Calculated properties

Formula & Space group & Case & Theory & Remark & Ionisation energy [eV] \\
\hline
SnBiSbTe4 & R3m & sheet, 1 layer & r2SCAN+rVV10 & doubtful & 5.14 \\
WSeTe & - & two-dimensional crystal & vdW-DF-cx & doubtful & 5.50 \\
ordered In$_{0.5}$Ga$_{0.5}$As & P3m1, #156 & (11$\bar{2}$0) slab, 6.3 Å slab & PBE & - & 5.21 \\
CuInSeS & Cc, #9 & (010) slab, 4.0 Å slab & r2SCAN & - & 5.56 \\